Computed values

BaZn2AgSi (I4mm) / DFT-r2SCAN / resistivity ρ at 300 K: 34 μΩ-cm
GeSi3W2 (Amm2) / DFT-PBEsol / resistivity ρ at 300 K: 15 μΩ-cm
Ti2W3 (R-3m) / DFT-r2SCAN / resistivity ρ at 300 K: 28 μΩ-cm
Al2Ga3Lu (P-3m1) / DFT-r2SCAN / resistivity ρ at 300 K: 15 μΩ-cm
Ta2VC2Si (I4mm) / DFT-PBEsol / resistivity ρ at 300 K: 107 μΩ-cm
NbTa2 (Fd-3m), on the lattice of ZrTa2 / DFT-r2SCAN (remark: doubtful) / resistivity ρ at 300 K: 124 μΩ-cm
GeIrV6 (Pm-3) / DFT-PBEsol (remark: doubtful) / resistivity ρ at 300 K: 101 μΩ-cm
CGeW2 (R3m) / DFT-PBEsol / resistivity ρ at 300 K: 56 μΩ-cm
Nb2Ti2CN3 (P2/m) / DFT-PBEsol / resistivity ρ at 300 K: 28 μΩ-cm
Ge2PtSr (R-3m) / DFT-r2SCAN / resistivity ρ at 300 K: 27 μΩ-cm
Zr4Au (I4/mmm) / DFT-r2SCAN / resistivity ρ at 300 K: 71 μΩ-cm
AgCu2InS4 (I-42m) / DFT-PBEsol / resistivity ρ at 300 K: 37 μΩ-cm
Mo2Si8VW (Pmmm) / DFT-r2SCAN / resistivity ρ at 300 K: 29 μΩ-cm
C2GeInMo4 (P-6m2) / DFT-r2SCAN / resistivity ρ at 300 K: 41 μΩ-cm
Al3Cu2Ti (Pm) / DFT-r2SCAN / resistivity ρ at 300 K: 14 μΩ-cm
Rh2SiZn (P4/mmm), on the lattice of Rh2ZnAl / DFT-PBEsol / resistivity ρ at 300 K: 17 μΩ-cm